Simulation summary

α-cristobalite SiO2(101) surface with 4.9 single silanol groups per nm², band of the O-H stretch of OH bonded to Hf and Zr (one mode per cell) at the reacting site after the step Zr-O-H* + HfCl4 → Zr-O-HfCl3* + HCl (earlier: ZrCl4 binds at O-H and loses Cl as HCl, then H2O replaces the grafted group's Cl with OH, releasing HCl (three times)), 1.6 nm² cell
functional: r²SCAN+rVV10
remark: the product may have lower forms
average bond length for the stretching mode: 0.963 Å
longitudinal interatomic force constant (Cartesian IFC) of the bond: 49.4 eV/Å²